crystal, symmetry, case, functional, remark, isotropic hyperfine parameter a(⁶⁹Ga) [MHz], ⁶⁹Ga anisotropic hyperfine parameter b (A∥ = a + 2b) [MHz]
GaN, -, "antimony-for-nitrogen substitution (Sb_N), charge +2, spin 1, about C1 symmetry, nucleus: Ga with 3 N at 1.89 to 1.92 Å and 1 Sb at 2.47 Å, 2.47 Å from the atom with the most spin", DD-PBE0 on HSE06 geometries, the ground state is unsure; the isotropic part lacks core polarization, -40.9, 12.1
monoclinic ZnGaInO4, P2/m, "vacancy-magnesium pair (V_Zn–Mg_Zn), Ga and Zn ordered in rows, charge -1, spin 1/2, about C1 symmetry, nucleus: Ga with 5 O at 1.87 to 2.15 Å, 1.89 Å from the atom with the most spin", PBEsol on HSE06 geometries, this charge is never the stable one; the isotropic part lacks core polarization, -82.8, -1.07